{"formula": "MgO(100), initially bare, with O swapped for 2 F at 11.4 nm⁻²", "case": "recoil ejection of Mg from the surface, kick along the outward normal to the Mg atom, which has 5 Mg-F bonds to the surface and lies 0.45 Å below the highest atom, 1.41 nm² cell at 0 K, one trajectory after a recoil of 15.9 eV", "xc": "r2SCAN molecular dynamics", "site-projected magnetic moment of the Mg (atomic spheres) at 44.31 fs [Bohr magnetons]": 0.22, "site-projected magnetic moment of the Mg (atomic spheres) at 53.59 fs [Bohr magnetons]": 0.23, "site-projected magnetic moment of the Mg (atomic spheres) at 66.15 fs [Bohr magnetons]": 0.17, "site-projected magnetic moment of the Mg (atomic spheres) at 80.01 fs [Bohr magnetons]": 0.17, "site-projected magnetic moment of the Mg (atomic spheres) at 92.56 fs [Bohr magnetons]": 0.16}